When cubic Sr$_{2}$YTaO$_{6}$ (strontium yttrium tantalum oxide) (space group Fm$\bar{3}$m) is calculated with MPB, on r2SCAN with the gap of HSE06, the short-wavelength limit of anomalous group-velocity dispersion in a waveguide is 618 nm.
When rhombohedral Ba$_{3}$Y$_{4}$O$_{9}$ (barium yttrium oxide) (space group R32) (gap: G0W0) is calculated with MPB, on r2SCAN with the gap of G0W0@r2SCAN, the short-wavelength limit of anomalous group-velocity dispersion in a waveguide is 618 nm.
When LiNb2O5 (space group P1) is calculated with MPB, on r2SCAN with the gap of HSE06, the short-wavelength limit of anomalous group-velocity dispersion in a waveguide is 1035 nm.